| Compound | Space group | Case | Method | Remark | ΔE$_{sub}$ [eV] |
|---|---|---|---|---|---|
| Al$_{4}$Ca | I4/mmm | La dopant on a Ca site, substitution level 1/9 | BEEF-vdW | - | -0.87 |
| Sc2RuAgC | P4/mmm | Au substituting for Ru, 1 in 6 | GAM | doubtful: it includes the strain energy of another functional's geometry | 0.77 |
| In$_{3}$Mg$_{2}$Y | C2/m | Sn dopant on an In site (next to 4 In, 4 Mg and 4 Y), substitution level 1/18 | mBEEF | doubtful: it includes the strain energy of another functional's geometry | -0.18 |
| Cl$_{2}$Ni | P6$_{3}$mc | Te dopant on a Cl site (site 2 of 2), substitution level 1/16 | PET-OMat-S (machine-learned potential) | doubtful: it includes the strain energy of another functional's geometry | 1.82 |
| CS$_{4}$Se$_{3}$Y$_{8}$ | R$\bar{3}$m | Lu dopant on an Y site (next to 3 S and 3 Se), substitution level 1/16 | HSE | - | 0.39 |
| PbS$_{2}$Sn | Pmmm | Sb dopant on a S site (next to 2 Pb and 4 Sn), substitution level 1/12 | GGA-PBEsol | - | 1.54 |
| AgC$_{4}$NH$_{3}$I | P$\bar{1}$ | Ga dopant on a C site (site 3 of 4), substitution level 1/16 | rVV10 | - | 2.45 |
| CuO$_{6}$Y$_{3}$ | P$\bar{1}$ | Sc dopant on an Y site (6-fold site), substitution level 1/9 | vdW-DF2 | doubtful: it includes the strain energy of another functional's geometry | 0.32 |
| MgSnZr$_{6}$ | P$\bar{6}$m2 | Hf dopant on a Zr site (site 1 of 2), substitution level 1/18 | GGA-PBEsol | - | 0.15 |
| Y5Si3 | P63/mcm | Gd substituting for Y (15-fold site), 1 in 20 | r²SCAN | - | 0.17 |
| anti-ThCr2Si2-type BiLa$_{2}$O$_{2}$ | - | N dopant on an O site, substitution level 1/10 | AM05 | doubtful: it includes the strain energy of another functional's geometry | 3.87 |
| AgCNO | R$\bar{3}$ | Co dopant on an Ag site, substitution level 1/6 | vdW-DF-cx | doubtful: it includes the strain energy of another functional's geometry | 0.70 |
| Cd$_{2}$Mg$_{2}$Se$_{3}$Te | C2 | Sb dopant on a Se site (site 2 of 2), substitution level 1/12 | BEEF-vdW | doubtful: it includes the strain energy of another functional's geometry | 2.66 |
| N$_{3}$NbTa$_{2}$ | P$\bar{6}$ | Hf dopant on a Ta site (3-fold site), substitution level 1/12 | PET-OMat-S (machine-learned potential) | - | -0.54 |
| triclinic La$_{2}$O$_{9}$W$_{2}$ | - | Se dopant on a W site (5-fold site), substitution level 1/4 | GGA-PBEsol | doubtful: it relaxed to a cell whose proportions differ from the given one's by over 8% | 6.06 |
| Sr2HgP2 | Cmc21 | Sb substituting for P (8-fold site), 1 in 12 | GGA-PBEsol | - | 0.33 |